{"compound": "zinc-blende GaAs", "space_group": "F-43m", "system": "Na_Ga, charge -1, spin 1/2, about C3v symmetry, nucleus: As with 4 Ga at 2.45 to 2.46 Å, 3.59 Å from the atom with the most spin, mean of 3 alike", "method": "r²SCAN on HSE06 geometries", "⁷⁵As nuclear quadrupole coupling constant [MHz]": 6.43, "N↑ − N↓ in the atom's Voronoi cell [electrons]": 0.046}